First-principles data

RPBE//r2SCAN+rVV10 predicts that a neutral As atom on P's site in clean InP(111)A-2×2 (1.80 nm² cell) (remark: r2SCAN+rVV10 missed its lab check) has an E_seg (layer 6 → layer 2, fourfold site), negative if favorable of -0.08 eV, a sixth-to-second-layer segregation energy for the threefold site, negative if favorable of -0.26 eV and a ΔE(6→4), negative when favorable of -0.04 eV.